Task: estimate the binary-encounter-Bethe (BEB) theory on G0W0 levels//ωB97X-D3(BJ) result for gaseous SiCl(OH)3 (name: chlorotrihydroxysilane) (remark: not checked against measurements).
Answer: total cross section for ionization by electron impact at 15 eV 0.870 Å², total cross section for ionization by electron impact at 20 eV 3.16 Å², total cross section for ionization by electron impact at 30 eV 6.84 Å², total cross section for ionization by electron impact at 50 eV 10.3 Å², total cross section for ionization by electron impact at 70 eV 11.3 Å² and total cross section for ionization by electron impact at 100 eV 11.4 Å²

Task: estimate the binary-encounter-Bethe (BEB) theory on G0W0 levels//ωB97X-D3(BJ) result for gaseous (CF3CO)2O (name: trifluoroacetic anhydride) (remark: not checked against measurements).
Answer: total cross section for ionization by electron impact at 15 eV 0.252 Å², total cross section for ionization by electron impact at 20 eV 1.94 Å², total cross section for ionization by electron impact at 30 eV 6.78 Å², total cross section for ionization by electron impact at 50 eV 12.6 Å², total cross section for ionization by electron impact at 70 eV 15.1 Å² and total cross section for ionization by electron impact at 100 eV 16.4 Å²

Task: estimate the binary-encounter-Bethe (BEB) theory on G0W0 levels//ωB97X-D3(BJ) result for gaseous C2N2 (name: cyanogen) (remark: not checked against measurements).
Answer: total cross section for ionization by electron impact at 15 eV 0.152 Å², total cross section for ionization by electron impact at 20 eV 1.36 Å², total cross section for ionization by electron impact at 30 eV 3.29 Å², total cross section for ionization by electron impact at 50 eV 5.21 Å², total cross section for ionization by electron impact at 70 eV 5.81 Å² and total cross section for ionization by electron impact at 100 eV 5.89 Å²

Task: estimate the binary-encounter-Bethe (BEB) theory on G0W0 levels//ωB97X-D3(BJ) result for gaseous Al(CF3)Cl2 (name: dichloro(trifluoromethyl)aluminium) (remark: not checked against measurements).
Answer: total cross section for ionization by electron impact at 15 eV 0.844 Å², total cross section for ionization by electron impact at 20 eV 3.54 Å², total cross section for ionization by electron impact at 30 eV 8.01 Å², total cross section for ionization by electron impact at 50 eV 12.1 Å², total cross section for ionization by electron impact at 70 eV 13.3 Å² and total cross section for ionization by electron impact at 100 eV 13.4 Å²